DFT results

Task: estimate the LDA result for Ca2RhAgN (P4/mmm).
Answer: bulk elastic modulus 96 GPa